Computed values

compound, system, functional, remark, Fermi contact term of the ¹¹⁹Sn hyperfine interaction [MHz], axial hyperfine parameter b(¹¹⁹Sn) in A∥ = a + 2b [MHz]
tetragonal rutile tin(IV) oxide, "Vac_{O}–Al_{Sn}, charge +2, spin 1/2, about Cs symmetry, nucleus: Sn with 6 O at 2.02 to 2.24 Å, 2.24 Å from the atom with the most spin", DD-PBE0 on HSE06 geometries, the isotropic part lacks core polarization, 98.8, 5.82